First-principles data

Q: What does r2SCAN+rVV10 give for wurtzite GaN with Li on 8.33% of the cation sites and Ta on 8.33% of the cation sites (stress-free, one quasi-random Ga40Li4Ta4N48 cell) (remark: this method missed its lab check)?
A: The ε∞ perpendicular to c is 5.75 and the extraordinary component of the high-frequency dielectric tensor, E ∥ c is 6.08.

Task: estimate the r2SCAN+rVV10 result for wurtzite Al0.67Sc0.33N with Ti on 18.8% of the cation sites and compensating vacancies on 6.25% of the cation sites (stress-free, one quasi-random Al20Sc16Ti9N48 cell) (remark: this method missed its lab check).
Answer: ε∞ perpendicular to c 6.06 and extraordinary component of the high-frequency dielectric tensor, E ∥ c 6.79

Q: What does r²SCAN give for wurtzite-type GaN with calcium substituted on 25% and germanium on 25% of the cation sites (fully relaxed Ga₂₄Ca₁₂Ge₁₂N₄₈ supercell, one special quasi-random structure) (remark: the same calculation in r2SCAN+rVV10 missed its lab check)?
A: The ε∞ perpendicular to c is 5.68 and the extraordinary component of the high-frequency dielectric tensor, E ∥ c is 5.73.

Task: estimate the HSE06 result for wurtzite-type GaN with zinc substituted on 12.5% and hafnium on 12.5% of the cation sites (fully relaxed Ga₃₆Zn₆Hf₆N₄₈ supercell, one special quasi-random structure) (remark: the same calculation in r2SCAN+rVV10 missed its lab check).
Answer: ε∞ perpendicular to c 5.39 and extraordinary component of the high-frequency dielectric tensor, E ∥ c 5.60

Q: What does r2SCAN+rVV10 give for wurtzite Al0.75Sc0.25N with Ga on 16.7% of the cation sites ((0001) film at 0% biaxial strain, one quasi-random Al28Sc12Ga8N48 cell) (remark: this method missed its lab check)?
A: The ε∞ perpendicular to c is 4.97 and the extraordinary component of the high-frequency dielectric tensor, E ∥ c is 5.18.

Task: estimate the r2SCAN+rVV10 result for wurtzite AlN with Zn on 8.33% of the cation sites and Si on 8.33% of the cation sites ((0001) film at -3% biaxial strain, one quasi-random Al40Zn4Si4N48 cell) (remark: this method missed its lab check).
Answer: ε∞ perpendicular to c 4.27 and extraordinary component of the high-frequency dielectric tensor, E ∥ c 4.57

Q: What does r²SCAN give for ZnO (wurtzite), Ca content 8.33% of cation sites ((0001) film, 0% biaxial strain, one Zn₄₄Ca₄O₄₈ SQS) (remark: the same calculation in r2SCAN+rVV10 missed its lab check)?
A: The ε∞ perpendicular to c is 4.16 and the extraordinary component of the high-frequency dielectric tensor, E ∥ c is 4.22.

Task: estimate the r²SCAN result for wurtzite AlN with Mg on 8.33% of the cation sites and Hf on 8.33% of the cation sites ((0001) film at -2% biaxial strain, one quasi-random Al40Mg4Hf4N48 cell) (remark: the same calculation in r2SCAN+rVV10 missed its lab check).
Answer: ε∞ perpendicular to c 4.45 and extraordinary component of the high-frequency dielectric tensor, E ∥ c 4.72

Task: estimate the r²SCAN result for wurtzite GaN with Li on 2.08% of the cation sites and Hf on 4.17% of the cation sites (stress-free, one quasi-random Ga45Hf2LiN48 cell) (remark: the same calculation in r2SCAN+rVV10 missed its lab check).
Answer: ε∞ perpendicular to c 5.46 and extraordinary component of the high-frequency dielectric tensor, E ∥ c 5.64

Q: What does HSE06 give for wurtzite Ga0.75Sc0.25N with Y on 4.17% of the cation sites (stress-free, one quasi-random Ga34Sc12Y2N48 cell) (remark: the same calculation in r2SCAN+rVV10 missed its lab check)?
A: The ε∞ perpendicular to c is 5.37 and the extraordinary component of the high-frequency dielectric tensor, E ∥ c is 5.48.

Q: What does PBEsol give for wurtzite Ga0.75Sc0.25N with B on 8.33% of the cation sites (stress-free, one quasi-random Ga32Sc12B4N48 cell) (remark: the same calculation in r2SCAN+rVV10 missed its lab check)?
A: The ε∞ perpendicular to c is 6.18 and the extraordinary component of the high-frequency dielectric tensor, E ∥ c is 6.38.

Task: estimate the PBEsol result for GaN (wurtzite), Lu content 16.7% of cation sites ((0001) film, +2% biaxial strain, one Ga₄₀Lu₈N₄₈ SQS) (remark: the same calculation in r2SCAN+rVV10 missed its lab check).
Answer: ε∞ perpendicular to c 6.29 and extraordinary component of the high-frequency dielectric tensor, E ∥ c 6.40